Calculated properties

MnPdPtO₆ (P-31c, trigonal), magnetic moments reversed on every other (0001) plane; LDA+U (remark: doubtful: it includes the strain energy of another functional's geometry); energy difference ΔE with respect to the ferromagnetically initialised state: 1.36 meV per Mn atom
MnGe₂ (P4/mmm, tetragonal), magnetic moments reversed on every other (100) plane; TM (remark: doubtful: it includes the strain energy of another functional's geometry); energy difference ΔE with respect to the ferromagnetically initialised state: 52.32 meV per Mn atom
ZrMn6AlIn3Sn2 (P-6m2), spins alternating (0001) planes; r2SCAN meta-GGA (remark: doubtful: it includes the strain energy of another functional's geometry); energy difference ΔE with respect to the ferromagnetically initialised state: 12.40 meV per Mn atom
NbMnAl (P6₃/mmc, hexagonal), magnetic moments reversed on every other (0001) plane; MS0 (remark: doubtful: it includes the strain energy of another functional's geometry); energy difference ΔE with respect to the ferromagnetically initialised state: 570.1 meV per Mn atom
Ba₂MnB₂O₆ (C2/m, monoclinic), magnetic moments reversed on every other (001) plane; HSE06 hybrid DFT (remark: doubtful: it includes the strain energy of another functional's geometry); energy difference ΔE with respect to the ferromagnetically initialised state: -0.55 meV per Mn atom
MnPd2Al4 (R-3m), spins alternating (10-10) planes; HISS (remark: doubtful: it includes the strain energy of another functional's geometry); energy difference ΔE with respect to the ferromagnetically initialised state: 116.0 meV per Mn atom
Mn₂Pd₃Al (P4mm, tetragonal), magnetic moments reversed on every other (101) plane; MS-PBEl (remark: doubtful: it includes the strain energy of another functional's geometry); energy difference ΔE with respect to the ferromagnetically initialised state: -149.9 meV per Mn atom
Mn₂Ge (P6₃/mmc, hexagonal), spin-paired calculation; RPA@PBEsol (remark: doubtful: it includes the strain energy of another functional's geometry); energy difference ΔE with respect to the ferromagnetically initialised state: 262.9 meV per Mn atom